* SrMg7Zn4O12 (No. 156): r2SCANh theoretical energy gap including spin-orbit interaction 4.17 eV, mass density 4.90 g/cm³, decomposition energy (negative if stable) 138 meV atom⁻¹
* Cu24AsP7Se16S16 (No. 8): r2SCANh theoretical energy gap including spin-orbit interaction 1.21 eV, mass density 4.95 g/cm³, decomposition energy (negative if stable) 24 meV atom⁻¹
* Pb8Ti7GeO24 (No. 221): HSE06 theoretical energy gap including spin-orbit interaction 2.67 eV, mass density 8.50 g/cm³, decomposition energy (negative if stable) 62 meV atom⁻¹
* ordered Hg0.125Zn0.875O2 (No. 148): r2SCANh theoretical energy gap including spin-orbit interaction 3.22 eV, mass density 6.32 g/cm³, decomposition energy (negative if stable) 266 meV atom⁻¹
* Ca7CdIn16O32 (No. 215): r2SCANh theoretical energy gap including spin-orbit interaction 3.31 eV, mass density 5.76 g/cm³, decomposition energy (negative if stable) 13 meV atom⁻¹
* Cs8Mg3Hg(SeO4)8·24H2O (No. 2): HSE06 theoretical energy gap including spin-orbit interaction 5.45 eV
* Mg15ZnGa8P8N32 (No. 1): r2SCANh theoretical energy gap including spin-orbit interaction 3.93 eV, mass density 4.02 g/cm³, decomposition energy (negative if stable) 34 meV atom⁻¹
* Lu12Sb3PO28 (No. 12): r2SCANh theoretical energy gap including spin-orbit interaction 4.55 eV, mass density 9.12 g/cm³, decomposition energy (negative if stable) 54 meV atom⁻¹
* Hg7Zn8SnS16 (No. 1): r2SCANh theoretical energy gap including spin-orbit interaction 1.18 eV, mass density 5.84 g/cm³, decomposition energy (negative if stable) 77 meV atom⁻¹
* Sn15SiO32 (Fmmm): r2SCANh theoretical energy gap including spin-orbit interaction 2.84 eV, mass density 6.88 g/cm³, decomposition energy (negative if stable) 36 meV atom⁻¹
* In8SbP7 (F-43m): HSE06 theoretical energy gap including spin-orbit interaction 0.72 eV
* (NO2)7Sb8(PO2)F48 (No. 71): HSE06 theoretical energy gap including spin-orbit interaction 5.51 eV